Calculated properties

Q: What does RPBE-D3//r2SCAN+rVV10 give for NbF5 adsorbed on α-cristobalite SiO2(101) with 4.9 single silanols per nm² (coverage 0.61 per nm², intact) (remark: the same calculation in r2SCAN+rVV10 missed its lab check; counts from the monomer, though the vapour can be largely dimers)?
A: The ΔE_ads (negative means binding) is -0.83 eV.